With r2SCAN+U shifted to the HSE06 gap, we obtain for FeAm3O6 (Cmc21) a calculated onset above band gap of 0.06 eV, an onset of direct absorption at 10 per μm of 2.32 eV, a direct absorption at 589 nm of 0.00 per μm and an efficiency of an ideal solar cell 0.5 μm thick by direct absorption of 17.9 %.
With r²SCAN, we obtain for the 119Sn Mössbauer spectrum of Sr$_{2}$InSn$_{2}$ (No. 128) an isomer shift against CaSnO3 or SnO2 (Sn) of 2.14 mm/s, a quadrupole splitting (Sn) of 2.10 mm/s, a field gradient Vzz (Sn) of -25.3 ×10²¹ V/m² and a field gradient's asymmetry (Sn) of 0.11.
Calculations on Ac(OH)$_{3}$ (No. 176) with HSE yield a calculated least direct gap of 5.06 eV, a calculated band gap with spin-orbit coupling of 5.02 eV and a calculated least direct gap with spin-orbit coupling of 5.02 eV.
With r²SCAN, we obtain for Ba$_{2}$Ni$_{2}$Au (No. 71) a plasma frequency of 3.01 eV, a rms Fermi velocity of 3.55 ×10⁵ m/s, a resistivity times mean free path of 21.4 ×10⁻¹⁶ Ω m², a lowest plasma frequency of 1.73 eV, a highest plasma frequency of 3.79 eV and a resistivity times mean free path along best axis of 13.0 ×10⁻¹⁶ Ω m².